When Mn substituting for Mg (5-fold site) in Mg3BN3 in P4/mmm (1 in 24) is calculated with GW (G0W0@HSE06), the theoretical width of the largest electronic gap close to EF is 1.420 eV and the theoretical E_LUMO − E_HOMO is 1.420 eV.

When Ni_Ir (site 3 of 4) in monoclinic V2IrCoGe2 in Pm (1 out of 8) is calculated with r2SCAN meta-GGA, the substitutional energy is 0.9 eV.

We ran HSE06 hybrid DFT on orthorhombic SnGeN2 in Ima2 (remark: doubtful: it includes the strain energy of another functional's geometry) and found that its formation energy is 0.1 eV per atom.

When neutral V_Cs in tetragonal CsNa2CuO2 in I4/mmm (30 atoms/cell) is calculated with DD-RSH-CAM, the theoretical width of the largest electronic gap close to EF is 3.504 eV, the theoretical E_LUMO − E_HOMO is 0.000 eV, the total magnetization of the cell is 1 Bohr magnetons and the largest single-site spin moment (m_max) is 0.132 Bohr magnetons.

When Hf_Ti (site 1 of 2) in hexagonal Ti4SnC2Se in P-6m2 (1 out of 16) is calculated with r2SCAN meta-GGA, the substitutional energy is 0.1 eV.

When neutral v_W (site 3 of 3) in trigonal W3VS7Te in P3m1 (36 atoms/cell) is calculated with r2SCAN+D3(BJ), the near-Fermi-level density of states (DOS, window half-width ≈ 0.4 eV) is 0.162 states/eV per atom, the spin polarization around the Fermi energy is -32.87 %, the total magnetization of the cell is 2.998 Bohr magnetons and the largest single-site spin moment (m_max) is 0.898 Bohr magnetons.

We ran PET-OMAD-S (machine-learned potential) on orthorhombic Ca4AgCuN2 in Amm2 and found that its bulk modulus is 52 GPa.

We ran MACE-MPA-0 (machine-learned potential) on monoclinic Sn2GeZnO4 in Pm (remark: doubtful: it includes the strain energy of another functional's geometry) and found that its ΔE_mix vs. Pm Sn3ZnO4 and Pm Ge3ZnO4 is 5.579 meV atom⁻¹.

We ran HSE06 hybrid DFT on monoclinic CuGe2As3 in Cc and found that its V/N is 22 Å³/atom.

When the (010) surface of LiFePb2O6 in C2/c (7.9 Å film) is calculated with PBEsol+DMFT (remark: not the ground state), the largest lasting magnetic moment of any d shell in the paramagnetic regime is 3.882 Bohr magnetons and the max. instantaneous d moment is 4.006 Bohr magnetons.

When Re_W (site 1 of 2) in monoclinic tungstic oxide in P2_1/c (1 out of 8) is calculated with GGA-PBEsol, the lattice parameter along the a axis is 7.537 angstrom, the unit-cell parameter b is 7.672 angstrom, the lattice constant c is 10.70 angstrom, the ⟨dNN⟩ (dopant site, 6-fold coordination) is 1.874 angstrom and the ΔV/V (per-atom volumes) is 0.244 %.

When the (100) surface plane of tetragonal Fr2VOF5 in I4mm (9.5 Å thick film) is calculated with HSE06 hybrid DFT, the theoretical Eg is 4.6 eV.

When neutral V_Cd in monoclinic Cs2CaCd2S4 in C2/m (36-site supercell, all Δμ = 0 relative to the elemental phases) is calculated with PET-OMat-S+D3(BJ) (machine-learned potential), the defect formation energy is 3.2 eV.

When neutral O_i in rhombohedral Ba2LaTaO6 in R-3 (30-site supercell, all Δμ = 0 relative to the elemental phases) is calculated with AM05, the defect formation energy is 0.5 eV.

We ran r2SCAN meta-GGA on monoclinic Ca2Rh2Fe2As3P in C2 (remark: doubtful: it relaxed to a cell whose proportions differ from the given one's by over 8%) and found that its V/N is 17 Å³/atom.

We ran r2SCAN meta-GGA on the (100) surface plane of tetragonal IrAl3 in P4_2/mnm (13.1 Å thick film) and found that its average distance from each atom to its closest neighbor is 2.446 angstrom, its vertical distance between the film's topmost and bottommost nuclei is 11.55 angstrom and its shortest nearest-neighbor distance is 2.379 angstrom.